Simulation summary

## amorphous InGaZnO4 (cooled at 3 K/ps), Ga atom (bonded to 4 O at 1.83 to 1.89 Å), defect-free, quenched sample 8
DFT-r2SCAN results
remark: such values missed their lab check; a learned potential made the glass
⁷¹Ga C_Q: -18.9 MHz
EFG asymmetry parameter η: 0.19